First-principles data

HSE06 predicts that a neutral Mn monovacancy (V_Mn) (next to 3 Ge, 10 Mn and 2 Si) in ordered Mn₅Ge₁.₅Si₁.₅ in P6̄2m, #189 (32 atoms per supercell, pure elements as reference) (remark: doubtful: it includes the strain energy of another functional's geometry) has an energy of formation of 1.2 eV.

HSE06 gives a neutral Mo-on-Ag antisite (Mo_Ag) in AgMo₇ in C2/m, #12 (32-atom simulation cell, Ag-rich chemical potentials) (remark: doubtful: it includes the strain energy of another functional's geometry) an energy of formation of -2.7 eV.

r²SCAN+SOC predicts that neutral H in an interstitial position (Hᵢ) in InTi₂N in R3m, #160 (28 atoms per supercell, pure elements as reference) has an energy of formation of -0.1 eV.

r2SCAN gives neutral H in an interstitial position (Hᵢ) in RbC in Pnma, #62 (32-atom simulation cell, Rb-rich chemical potentials) an energy of formation of 1.1 eV.

mBEEF predicts that a neutral Y-on-Sc antisite (Y_Sc) (site 1 of 3) in InSc₃Y₂N₆ in C2, #5 (36 atoms per supercell, pure elements as reference) (remark: doubtful: it includes the strain energy of another functional's geometry) has an energy of formation of 0.4 eV.

HSE06 gives a neutral C monovacancy (V_C) in Sc₃CAs in Cmcm, #63 (30 atoms per supercell, pure elements as reference) (remark: doubtful: it includes the strain energy of another functional's geometry) an energy of formation of 1.5 eV.

SevenNet-0 (machine-learned potential) predicts that a neutral Ba monovacancy (V_Ba) in FeBaP in P4/nmm, #129 (24 atoms per supercell, pure elements as reference) (remark: doubtful: it relaxed to a cell whose proportions differ from the given one's by over 8%) has an energy of formation of 1.0 eV.

WC predicts that a neutral Te vacancy (site 5 of 6) in MgHg2Zn3Te6 in P3m1 (48-atom cell, from the pure elements) (remark: doubtful: it includes the strain energy of another functional's geometry) has an energy of formation of 2.4 eV.

LDA gives a neutral Mg monovacancy (V_Mg) in Zn₂CdMgTe₄ in I4̄, #82 (40 atoms per supercell, pure elements as reference) (remark: doubtful: it includes the strain energy of another functional's geometry) an energy of formation of 3.4 eV.

PBEsol predicts that a neutral As monovacancy (V_As) in GaBAs₂ in I4̄2d, #122 (64 atoms per supercell, pure elements as reference) has an energy of formation of 3.4 eV.

PBEsol predicts that a neutral S self-interstitial (Sᵢ) in AgPd₃S₄ in P4₂/m, #84 (32 atoms per supercell, pure elements as reference) has an energy of formation of 1.3 eV.

HSE06 predicts that a neutral Ru-on-Cu antisite (Ru_Cu) in CuNiRu₂ in P4/mmm, #123 (36 atoms per supercell, pure elements as reference) (remark: doubtful: it includes the strain energy of another functional's geometry) has an energy of formation of 0.0 eV.